When ZrInSeS in #160 is calculated with MACE-MPA-0 (machine-learned potential), the Hill shear modulus is 11.91 GPa, the Young's modulus E in the Hill approximation is 30.99 GPa, the C11 is 80.24 GPa, the C12 is 24.60 GPa, the C13 is 7.40 GPa and the C33 is 29.24 GPa. When titanium ruthenium iron germanide (TiRuFeGe) in #216 is calculated with PET-OMat-S (machine-learned potential), the Hill shear modulus is 110.9 GPa, the Young's modulus E in the Hill approximation is 284.0 GPa, the C11 is 370.1 GPa, the C12 is 138.8 GPa, the C44 is 107.8 GPa and the Poisson's ratio (Voigt–Reuss–Hill average) is 0.281. When hafnium niobium silicide (HfNbSi) in #46 is calculated with PET-OMat-S (machine-learned potential), the Hill shear modulus is 91.67 GPa, the Young's modulus E in the Hill approximation is 230.3 GPa, the Poisson's ratio (Voigt–Reuss–Hill average) is 0.256, the polycrystalline longitudinal sound velocity is 5.431 km s⁻¹, the shear sound speed (polycrystalline) is 3.110 km s⁻¹ and the Debye temperature (elastic) is 396.3 K. When tin silicide (Sn₃Si₂) in #141 is calculated with HSE06 hybrid DFT, the Hill shear modulus is 37.16 GPa, the Young's modulus E in the Hill approximation is 92.22 GPa, the C11 is 114.9 GPa, the C12 is 21.31 GPa, the C13 is 40.78 GPa and the C33 is 98.57 GPa. We ran EAM (force field) on the Pt-Ag-Au compound Pt₂AgAu₅ in #139 and found that its Hill shear modulus is 34.40 GPa, its Young's modulus E in the Hill approximation is 96.88 GPa, its ω_max(Γ) of the simulation cell is 168.3 cm-1, its PtAg₃–PtAu₃ mixing energy (Pm-3m endmembers as reference) is -14.50 meV atom⁻¹, its Poisson's ratio (Voigt–Reuss–Hill average) is 0.408 and its polycrystalline longitudinal sound velocity is 3.425 km s⁻¹. We ran SevenNet-0 (machine-learned potential) on Ta₄CN in #12 and found that its Hill shear modulus is 82.32 GPa, its Young's modulus E in the Hill approximation is 222.7 GPa, its Poisson's ratio (Voigt–Reuss–Hill average) is 0.353, its polycrystalline longitudinal sound velocity is 4.922 km s⁻¹, its shear sound speed (polycrystalline) is 2.346 km s⁻¹ and its Debye temperature (elastic) is 327.0 K. When CuHg₂GaSeS₃ in #1 is calculated with PET-OMAD-S (machine-learned potential), the Hill shear modulus is 21.33 GPa, the Young's modulus E in the Hill approximation is 57.72 GPa, the ω_max(Γ) of the simulation cell is 327.2 cm-1, the CuHg₂GaSe₄–CuHg₂GaS₄ mixing energy (I-4 endmembers as reference) is 2.259 meV atom⁻¹, the Poisson's ratio (Voigt–Reuss–Hill average) is 0.353 and the polycrystalline longitudinal sound velocity is 3.766 km s⁻¹. When ScAlO3 in R3c is calculated with PET-OMat-S (machine-learned potential), the Hill shear modulus is 97.49 GPa, the Young's modulus E in the Hill approximation is 247.4 GPa, the C11 is 359.5 GPa, the C12 is 163.7 GPa, the C13 is 91.52 GPa and the C33 is 245.6 GPa. When ScAlO3 (perovskite, Pnma) is measured, the shear modulus is 140 GPa (isotropic aggregate value). When GaNbO4 in F-43m is calculated with GGA-PBEsol, the Hill shear modulus is 16.96 GPa, the Young's modulus E in the Hill approximation is 47.93 GPa, the C11 is 105.6 GPa, the C12 is 84.41 GPa and the C44 is 23.28 GPa. We ran PET-OMat-S+D3(BJ) (machine-learned potential) on yttrium scandium aluminum nitride (YScAl₂N₄) in #12 and found that its Hill shear modulus is 114.7 GPa, its Young's modulus E in the Hill approximation is 289.2 GPa, its Poisson's ratio (Voigt–Reuss–Hill average) is 0.261, its polycrystalline longitudinal sound velocity is 8.589 km s⁻¹, its shear sound speed (polycrystalline) is 4.883 km s⁻¹ and its Debye temperature (elastic) is 737.4 K. We ran PET-MAD-S 1.6 (machine-learned potential) on LiInSe2 in P-4m2 and found that its Hill shear modulus is 16.51 GPa, its Young's modulus E in the Hill approximation is 42.93 GPa, its C11 is 73.29 GPa, its C12 is 13.68 GPa, its C13 is 26.40 GPa and its C33 is 45.38 GPa. We ran PET-OMAD-S (machine-learned potential) on the Ti-Cu compound Ti₃Cu in #223 and found that its Hill shear modulus is 53.28 GPa, its Young's modulus E in the Hill approximation is 138.1 GPa, its C11 is 189.1 GPa, its C12 is 75.03 GPa, its C44 is 50.92 GPa and its Poisson's ratio (Voigt–Reuss–Hill average) is 0.296. When the Sc-Ta compound ScTa₅ in #65 is calculated with PET-OMAD-S (machine-learned potential), the Hill shear modulus is 27.95 GPa, the Young's modulus E in the Hill approximation is 78.82 GPa, the Poisson's ratio (Voigt–Reuss–Hill average) is 0.410, the polycrystalline longitudinal sound velocity is 3.552 km s⁻¹, the shear sound speed (polycrystalline) is 1.388 km s⁻¹ and the Debye temperature (elastic) is 178.4 K. When PbScO₂F in #11 is calculated with r2SCAN meta-GGA, the Hill shear modulus is 25.16 GPa, the Young's modulus E in the Hill approximation is 64.46 GPa, the Poisson's ratio (Voigt–Reuss–Hill average) is 0.281, the polycrystalline longitudinal sound velocity is 3.571 km s⁻¹ and the shear sound speed (polycrystalline) is 1.971 km s⁻¹. When ZrGeO4 in I41/a (at 15 GPa) is calculated with GGA-PBEsol, the Hill shear modulus is 101.0 GPa, the Young's modulus E in the Hill approximation is 271.3 GPa, the C11 is 483.8 GPa, the C12 is 226.3 GPa and the C13 is 187.0 GPa. We ran PET-OMat-S (machine-learned potential) on the Ta-Ni-Pt compound Ta₆NiPt₃ in #38 and found that its Hill shear modulus is 68.13 GPa, its Young's modulus E in the Hill approximation is 184.7 GPa, its ω_max(Γ) of the simulation cell is 179.1 cm-1, its Ta₃Ni₂–Ta₃Pt₂ mixing energy (I4/mmm endmembers as reference) is 2.596 meV atom⁻¹, its Poisson's ratio (Voigt–Reuss–Hill average) is 0.355 and its polycrystalline longitudinal sound velocity is 4.213 km s⁻¹. When cesium lithium cadmium oxide (CsLiCd₃O₄) in #8 is calculated with MACE-MPA-0 (machine-learned potential), the Hill shear modulus is 23.65 GPa, the Young's modulus E in the Hill approximation is 62.52 GPa, the Poisson's ratio (Voigt–Reuss–Hill average) is 0.322, the polycrystalline longitudinal sound velocity is 3.910 km s⁻¹, the shear sound speed (polycrystalline) is 2.004 km s⁻¹ and the Debye temperature (elastic) is 260.1 K. We ran MACE-MPA-0 (machine-learned potential) on Ta₂V₃CN₄ in #156 and found that its Hill shear modulus is 113.3 GPa, its Young's modulus E in the Hill approximation is 303.1 GPa, its C11 is 514.5 GPa, its C12 is 207.7 GPa, its C13 is 188.6 GPa and its C33 is 590.9 GPa. When Cd₄TeSe₃ in #215 is calculated with PET-OMAD-S (machine-learned potential), the Hill shear modulus is 14.20 GPa, the Young's modulus E in the Hill approximation is 38.73 GPa, the ω_max(Γ) of the simulation cell is 176.5 cm-1, the CdTe–CdSe mixing energy (F-43m endmembers as reference) is 10.82 meV atom⁻¹, the Poisson's ratio (Voigt–Reuss–Hill average) is 0.364 and the polycrystalline longitudinal sound velocity is 3.412 km s⁻¹. We ran SevenNet-l3i5 (machine-learned potential) on cesium gallium bismuth oxide (Cs₂Ga₂Bi₂O) in #12 and found that its Hill shear modulus is 8.15 GPa, its Young's modulus E in the Hill approximation is 19.99 GPa, its ω_max(Γ) of the simulation cell is 615.4 cm-1, its Poisson's ratio (Voigt–Reuss–Hill average) is 0.226, its polycrystalline longitudinal sound velocity is 2.043 km s⁻¹ and its shear sound speed (polycrystalline) is 1.216 km s⁻¹. When the Sc-Cu-Zn compound ScCu₄Zn in #216 is calculated with PET-OMat-S (machine-learned potential), the Hill shear modulus is 50.50 GPa, the Young's modulus E in the Hill approximation is 131.6 GPa, the C11 is 165.9 GPa, the C12 is 83.67 GPa, the C44 is 57.93 GPa and the Poisson's ratio (Voigt–Reuss–Hill average) is 0.303. When sodium platinum sulfide (NaPt₂S₃) in #166 is calculated with vdW-DF2, the Hill shear modulus is 15.51 GPa, the Young's modulus E in the Hill approximation is 41.17 GPa, the C11 is 94.43 GPa, the C12 is 33.10 GPa and the C13 is 22.20 GPa. We ran MACE-MPA-0 (machine-learned potential) on SrLa2SnO6 in R3 and found that its Hill shear modulus is 43.04 GPa, its Young's modulus E in the Hill approximation is 113.0 GPa, its C11 is 189.2 GPa, its C12 is 99.05 GPa, its C13 is 62.99 GPa and its C33 is 118.7 GPa. When Y₂O₂BrI in #99 is calculated with DFT-LDA, the Hill shear modulus is 28.44 GPa, the Young's modulus E in the Hill approximation is 69.24 GPa, the C11 is 152.1 GPa, the C12 is 35.90 GPa and the C13 is 18.66 GPa. When Ag2HgSiOTe3 in Cm is calculated with GGA-PBEsol, the Hill shear modulus is 9.89 GPa, the Young's modulus E in the Hill approximation is 26.94 GPa, the Poisson's ratio (Voigt–Reuss–Hill average) is 0.363, the polycrystalline longitudinal sound velocity is 2.680 km s⁻¹ and the shear sound speed (polycrystalline) is 1.244 km s⁻¹. When indium gallium aluminum antimonide (InGa₂Al₂Sb₅) in #119 is calculated with PET-OMat-S (machine-learned potential), the Hill shear modulus is 25.10 GPa, the Young's modulus E in the Hill approximation is 63.12 GPa, the C11 is 80.34 GPa, the C12 is 17.03 GPa, the C13 is 32.31 GPa and the C33 is 66.51 GPa. We ran PET-OMat-S (machine-learned potential) on In₂AlGaB₂Sb₆ in #1 and found that its Hill shear modulus is 28.74 GPa, its Young's modulus E in the Hill approximation is 72.87 GPa, its Poisson's ratio (Voigt–Reuss–Hill average) is 0.268, its empirical-model Hv is 4.339 GPa, its polycrystalline longitudinal sound velocity is 4.091 km s⁻¹ and its shear sound speed (polycrystalline) is 2.303 km s⁻¹. We ran SevenNet-0 (machine-learned potential) on potassium rubidium magnesium arsenide (K₃RbMgAs₂) in #160 and found that its Hill shear modulus is 5.26 GPa, its Young's modulus E in the Hill approximation is 13.84 GPa, its C11 is 21.76 GPa, its C12 is 9.76 GPa, its C13 is 6.44 GPa and its C33 is 24.22 GPa. We ran GGA-PBEsol on KTaF6 in Fm-3m and found that its Hill shear modulus is 5.87 GPa, its Young's modulus E in the Hill approximation is 15.76 GPa, its C11 is 43.70 GPa, its C12 is 3.22 GPa and its C44 is 1.67 GPa. When MgBeGe₂Sb₄ in #82 is calculated with MACE-MPA-0 (machine-learned potential), the Hill shear modulus is 14.79 GPa, the Young's modulus E in the Hill approximation is 40.54 GPa, the C11 is 61.68 GPa, the C12 is 45.76 GPa, the C13 is 46.86 GPa and the C33 is 70.66 GPa. When Sr2Ni4Si3Ge in Amm2 is calculated with MACE-MPA-0 (machine-learned potential), the Hill shear modulus is 42.88 GPa, the Young's modulus E in the Hill approximation is 104.7 GPa, the ω_max(Γ) of the simulation cell is 296.9 cm-1, the SrNi₂Si₂–SrNi₂Ge₂ mixing energy (I4/mmm endmembers as reference) is -5.023 meV atom⁻¹, the Poisson's ratio (Voigt–Reuss–Hill average) is 0.220 and the polycrystalline longitudinal sound velocity is 4.676 km s⁻¹. When In₂Ga₃P₃Te₂Se in #25 is calculated with GGA-PBEsol, the Hill shear modulus is 29.02 GPa, the Young's modulus E in the Hill approximation is 73.37 GPa, the ω_max(Γ) of the simulation cell is 362.9 cm-1, the In₂Ga₃P₃Se₃–In₂Ga₃P₃Te₃ mixing energy (Pmm2 endmembers as reference) is 6.769 meV atom⁻¹, the Poisson's ratio (Voigt–Reuss–Hill average) is 0.264 and the polycrystalline longitudinal sound velocity is 4.180 km s⁻¹.